Simulation summary

r²SCAN gives Ba4F4BrClI2 (#107) a mean electronic relative permittivity of 3.137, a long-wavelength refractive index (mean over directions) of 1.771 and a birefringence (extraordinary less ordinary index) of -0.037.
GGA-PBEsol gives cubic perovskite lithium barium hydride a mean electronic relative permittivity of 5.324, a long-wavelength refractive index (mean over directions) of 2.307 and a birefringence (extraordinary less ordinary index) of 0.000.